Computed values

wurtzite-phase ZnO(10-10) after fluorination, at 11.9 F per nm², etch step *ZnF2 + HCl(g) → *ZnF2-Cl + H (on 1 O), where Cl is shared with Zn (HCl splitting its H-Cl bond), 1.34 nm² cell by HSE06-D3(BJ)//r²SCAN+rVV10 (remark: not checked against measurements; the surface is metastable, as it has a lower form) → reactant adsorption energy (negative if bound) -0.31 eV, E_rxn (product minus isolated reactants) -1.05 eV